tetragonal SmZn2Ga2 intermetallic [I4/mmm] was studied in DFT-r2SCAN (remark: 4f moments left out), where its net magnetic moment μ equals 0.00 μB/atom.
orthorhombic calcium lanthanum hydride (Ca2LaH7) [Imm2] was studied in r²SCANh, where its net magnetic moment μ equals 0.00 μB/atom.
cubic cesium niobium fluoride (CsNbF6) [Fm-3m] was studied in DFT-r2SCAN, where its net magnetic moment μ equals 0.00 μB/atom.
monoclinic rhodium selenide (Rh3Se4) [C2/m] was studied in DFT-r2SCAN, where its net magnetic moment μ equals 0.00 μB/atom.
monoclinic Gd4 N2 O3 [Cm] was studied in DFT-PBE, where its net magnetic moment μ equals 0.00 μB/atom.
rhombohedral Os9Ir intermetallic [R3m] was studied in DFT-r2SCAN, where its net magnetic moment μ equals 0.00 μB/atom.
monoclinic Br2 S2 V1 [C2/m] was studied in r²SCAN+rVV10, where its net magnetic moment μ equals 0.20 μB/atom.
Within r²SCAN+rVV10, LuAuO2 [R-3m] is found to have a net magnetic moment μ of 0.00 μB/atom.
Within DFT-r2SCAN, orthorhombic As1 At3 Ra3 [Pmmm] is found to have a net magnetic moment μ of 0.00 μB/atom.
orthorhombic O2 Si1 [Immm] was studied in DFT-PBE, where its net magnetic moment μ equals 0.00 μB/atom.
triclinic Ge1 O6 Pb2 Si1 [P-1] was studied in DFT-r2SCAN, where its net magnetic moment μ equals 0.00 μB/atom.
Within DFT-r2SCAN, LuCuAs2 [P4/nmm] is found to have a net magnetic moment μ of 0.00 μB/atom.
Within DFT-r2SCAN, monoclinic iron vanadium oxide (Fe2VO4) [P2/m] is found to have a net magnetic moment μ of 1.00 μB/atom. Measurements on Fe2VO4 (spinel, Fd-3m) find a saturation moment per atom of 0.109 μB (4 K).
Within DFT-r2SCAN, BaPt4Au [Cmmm] is found to have a net magnetic moment μ of 0.00 μB/atom.
Within DFT-PBE, tetragonal lithium yttrium nickel silicide (Li3YNiSi2) [P4/nmm] is found to have a net magnetic moment μ of 0.00 μB/atom.
trigonal thallium praseodymium mercury telluride (TlPrHg2Te4) [P3m1] was studied in r²SCAN+rVV10 (remark: 4f moments left out), where its net magnetic moment μ equals 0.00 μB/atom.